First-principles data

Q: What does r2SCAN give for cubic Tb4Al13 (Im-3m)?
A: The formation energy is -0.40 eV/atom.

Task: estimate the HSEsol result for monoclinic GeSi6 (C2).
Answer: formation energy 0.04 eV/atom

Task: estimate the r²SCAN+rVV10 result for (SF6)(F2) (P-1).
Answer: density 2.62 g/cm³, energy above competing phases 9 meV/atom and cohesive energy 2.67 eV/atom

Q: What does HSE06+D3 give for PtTeO3 (C2/m)?
A: The computed least direct gap is 2.53 eV, the computed band gap with spin-orbit coupling is 2.13 eV, the density is 9.48 g/cm³ and the energy above competing phases is 78 meV/atom.

Q: What does r²SCAN+rVV10 give for K8Na2In2OS7 (P1)?
A: The shear modulus is 10 GPa and the Young's modulus is 26 GPa.

Q: What does r2SCAN give for the tetragonal Th5AgIn2 (112) surface (I4/mcm)?
A: The surface energy is 1.04 J/m2.

Q: What does r2SCAN give for half-Heusler ScAuSn?
A: The density is 8.87 g/cm³, the energy above competing phases is -167 meV/atom and the cohesive energy is 4.42 eV/atom.

Q: What does r2SCAN give for monoclinic Ca2DyTaO6 (Pc)?
A: The volume is 13.0 Å³/atom.